Calculated properties

| Compound | Symmetry | Method | V/N [A^3/atom] |
|---|---|---|---|
| As3 In5 P1 Sb1 | Imm2 | PET-OMat-S (machine-learned potential) | 30.3 |
| In5Cl3I2 | C2/m | r2SCAN meta-GGA | 36.2 |
| Sc4HfTiO10 | Amm2 | r2SCAN meta-GGA | 13.0 |
| Cd2 Mg1 Te3 | Cmc2$_{1}$ | DFT (PBEsol) | 33.9 |